First-principles data

Formula	Space group	Case	Theory	Remark	Result
MoC	P-6m2	interstitial vanadium	DFT-r2SCAN	not checked against measurements	E_sol(V) vs. bulk V 6.47 eV
TiB2	P6/mmm	Mn_i	DFT-r2SCAN	not checked against measurements; may not be converged with the cell's size	E_sol(Mn) vs. bulk Mn 8.74 eV
Ta2N	P-31m	Zn_Ta, chemical potentials bounded by the elemental phases or spontaneous vacancy formation, competing compounds not considered	optB86b-vdW on r2SCAN geometries	not checked against measurements	defect formation energy of dissolved Zn, Ta-rich chemical potentials, bulk Zn reference 2.32 eV; defect formation energy of dissolved Zn, N-rich chemical potentials, bulk Zn reference 0.77 eV
glassy GeO2	-	one triplet O2 molecule, energetically preferred site in one glass model, centered 2.96 Å from the nearest atom of the unperturbed network, closest approach O–O at 2.95 Å	r2SCAN+rVV10	not checked against measurements; a learned potential made the glass; the search can miss sites where the gas takes an electron or reacts	E_sol (vs. free gas, < 0 if bound) -0.30 eV; zero-point correction to the dissolution energy 0.02 eV
NbSi2	P6222	Ti on Si's site, rich limits set by the pure elements or spontaneous vacancies, ignoring other compounds	RPBE on r2SCAN geometries	not checked against measurements	defect formation energy of dissolved Ti, Nb-rich chemical potentials, bulk Ti reference 0.19 eV; defect formation energy of dissolved Ti, Si-rich chemical potentials, bulk Ti reference 0.98 eV
TiSi2	Cmcm	Pd_i	RPBE on r2SCAN geometries	not checked against measurements	E_sol(Pd) vs. bulk Pd 1.48 eV
glassy Nb2O5	-	one H2O molecule, lowest-energy solute site in one amorphous cell, centred 2.37 Å from the nearest atom of the solute-free host, minimum solute–host separation r(H–O) = 1.82 Å	PBE0-D3(BJ) on r2SCAN+rVV10 geometries	not checked against measurements; a learned potential made the glass; for the intact gas, which may also react with the glass	E_sol (vs. free gas, < 0 if bound) -0.77 eV
HfB2	P6/mmm	Bi_B, chemical potentials bounded by the elemental phases or spontaneous vacancy formation, competing compounds not considered	optB86b-vdW on r2SCAN geometries	not checked against measurements; may not be converged with the cell's size	defect formation energy of dissolved Bi, Hf-rich chemical potentials, bulk Bi reference 9.81 eV; defect formation energy of dissolved Bi, B-rich chemical potentials, bulk Bi reference 11.38 eV
amorphous W64B20N16 with one added Mg atom	-	relaxed from the largest voids, site-averaged	RPBE on r2SCAN geometries	not checked against measurements; a learned potential made the glass; the glass settled further at some sites	incorporation energy with respect to bulk Mg 0.86 eV
TaSi2	P6222	Pd_Si	RPBE on r2SCAN geometries	not checked against measurements	heat of solution of palladium (references: bulk Pd and bulk Si) 0.57 eV
NiSi2	Fm-3m	Nb_Si	RPBE on r2SCAN geometries	not checked against measurements	heat of solution of niobium (references: bulk Nb and bulk Si) 0.57 eV
an extra Ir atom in silicon-rich hydrogenated amorphous silicon nitride (SiN:H) with 13% H	-	charge +3, Fermi level at mid-gap, mean over cells' lowest sites	r2SCAN+rVV10 on r2SCAN geometries	not checked against measurements; the glass is a bond-switching model	incorporation energy with respect to bulk Ir 3.70 eV; solution energy relative to an isolated Ir atom -3.88 eV
ScAl3	Pm-3m	Re_Al, chemical potentials bounded by the elemental phases or spontaneous vacancy formation, competing compounds not considered	RPBE on r2SCAN geometries	not checked against measurements	defect formation energy of dissolved Re, Al-rich chemical potentials, bulk Re reference 0.51 eV; defect formation energy of dissolved Re, Sc-rich chemical potentials, bulk Re reference -0.07 eV
glassy HfAl2O5	-	one Kr atom, lowest-energy solute site in one amorphous cell, centred 0.72 Å from the nearest atom of the solute-free host, minimum solute–host separation r(Kr–O) = 2.63 Å	rev-vdW-DF2 on r2SCAN+rVV10 geometries	not checked against measurements; a learned potential made the glass; bonds of the glass change; counted from a lower form of the glass	E_sol (vs. free gas, < 0 if bound) 2.68 eV
ZrN	Fm-3m	K_Zr	PBEsol on r2SCAN geometries	not checked against measurements	heat of solution of potassium (references: bulk K and bulk Zr) 4.77 eV
an extra W atom in amorphous GeS2	-	charge +1, Fermi level at mid-gap, mean over cells' lowest sites	PBEsol on r2SCAN geometries	not checked against measurements; a learned potential made the glass; charge or spin leaves the guest in some cells; the guest binds to a flaw of the glass in some cells; an electronic state is unsure	incorporation energy with respect to bulk W -0.46 eV; solution energy relative to an isolated W atom -9.60 eV
TaN	P-62m	W_i	DFT-r2SCAN	not checked against measurements; may not be converged with the cell's size	E_sol(W) vs. bulk W 10.50 eV
ZrC	Fm-3m	Pt_i	RPBE on r2SCAN geometries	not checked against measurements; it pushes an atom of C off its site	E_sol(Pt) vs. bulk Pt 5.62 eV
Al3Ti	I4/mmm	I_i, ground-state site, kick-out geometry with I on the Al site, I neighbors: 4 Ti and 8 Al, matrix Al shifted off-lattice, I source: HI, by-product: H2	PBEsol on rescaled r2SCAN geometries	not checked against measurements; the lowest interstitial has a host atom off its site, which may take a high barrier to reach; a lower, broken-up form of the interstitial isn't counted	solution energy E_sol excluding zero-point energy 4.62 eV; E_sol incl. r2SCAN ZPE 4.64 eV
CoSi2	Fm-3m	Rh on Si's site, rich limits set by the pure elements or spontaneous vacancies, ignoring other compounds	DFT-r2SCAN	not checked against measurements	defect formation energy of dissolved Rh, Co-rich chemical potentials, bulk Rh reference 0.13 eV; defect formation energy of dissolved Rh, Si-rich chemical potentials, bulk Rh reference 0.75 eV
amorphous MgAl2O4 with one added Co atom	-	q = +1, midgap Fermi level, mean over the most stable site in each supercell	DD-PBE0 on r2SCAN geometries	not checked against measurements; a learned potential made the glass	solution energy relative to an isolated Co atom -2.40 eV
Mo2C	Pbcn	Rh_C	optB86b-vdW on r2SCAN geometries	not checked against measurements	solution energy of Rh relative to bulk Rh and diamond 4.84 eV
Ta	Im-3m	Cr_i	PBEsol on r2SCAN geometries	not checked against measurements	E_sol(Cr) vs. bulk Cr 3.81 eV
amorphous La2O3 with one added Ge atom	-	q = +2, midgap Fermi level, mean over the most stable site in each supercell	PBEsol on r2SCAN geometries	not checked against measurements; a learned potential made the glass; the glass settled further in some cells; this method may prefer other sites	incorporation energy with respect to bulk Ge -0.91 eV; solution energy relative to an isolated Ge atom -5.06 eV
ZrB2	P6/mmm	Sn_B	optB86b-vdW on r2SCAN geometries	not checked against measurements; may not be converged with the cell's size	heat of solution of tin (references: bulk Sn and bulk B) 6.83 eV
Al2Pt	Fm-3m	Re_Al, chemical potentials bounded by the elemental phases or spontaneous vacancy formation, competing compounds not considered	DFT-r2SCAN	not checked against measurements	defect formation energy of dissolved Re, Pt-rich chemical potentials, bulk Re reference 1.37 eV; defect formation energy of dissolved Re, Al-rich chemical potentials, bulk Re reference 2.82 eV
Mo3Si	Pm-3n	Co_Si, chemical potentials bounded by the elemental phases or spontaneous vacancy formation, competing compounds not considered	DFT-r2SCAN	not checked against measurements	defect formation energy of dissolved Co, Mo-rich chemical potentials, bulk Co reference 0.36 eV; defect formation energy of dissolved Co, Si-rich chemical potentials, bulk Co reference 1.68 eV
amorphous WO3 with one added Co atom	-	q = +2, midgap Fermi level, mean over the most stable site in each supercell	HSE06 on r2SCAN geometries	not checked against measurements; a learned potential made the glass; the glass settled further in some cells	solution energy relative to an isolated Co atom -7.65 eV
Al3Ni2	P-3m1	C_i, lowest-energy site, diamond reference for C	PBEsol on rescaled r2SCAN geometries	not checked against measurements	solution energy E_sol excluding zero-point energy 2.88 eV
OsAl	Pm-3m	Y on Al's site, rich limits set by the pure elements or spontaneous vacancies, ignoring other compounds	DFT-r2SCAN	not checked against measurements	defect formation energy of dissolved Y, Os-rich chemical potentials, bulk Y reference 1.33 eV; defect formation energy of dissolved Y, Al-rich chemical potentials, bulk Y reference 2.22 eV
Al2Au	Fm-3m	Pt_Au	optB86b-vdW on r2SCAN geometries	not checked against measurements	heat of solution of platinum (references: bulk Pt and bulk Au) -1.50 eV
HfC	Fm-3m	Pt_C, chemical potentials bounded by the elemental phases or spontaneous vacancy formation, competing compounds not considered	DFT-r2SCAN	not checked against measurements	defect formation energy of dissolved Pt, Hf-rich chemical potentials, bulk Pt reference 2.46 eV; defect formation energy of dissolved Pt, C-rich chemical potentials, bulk Pt reference 3.91 eV